Calculated properties

crystal  symmetry  functional  result
orthorhombic W3V2Ta3  Immm, No. 71  r²SCAN  electron occupation of the 5d subshell per tantalum atom 4.0; occupied Ta 5d band center relative to the Fermi level -2.17 eV; electron occupation of the 3d subshell per vanadium atom 3.9; occupied V 3d band center relative to the Fermi level -1.40 eV; electron occupation of the 5d subshell per tungsten atom 5.1; occupied W 5d band center relative to the Fermi level -2.10 eV
tetragonal Rh4NiLa2P3  P-4m2, No. 115  r²SCAN  N_5d(EF) of La in states/(eV·La atom) 0.45; N_4f(EF) of La in states/(eV·La atom) 0.070; N_3d(EF) of Ni in states/(eV·Ni atom) 1.48; N_4d(EF) of Rh in states/(eV·Rh atom) 0.66; N_3p(EF) of P in states/(eV·P atom) 0.27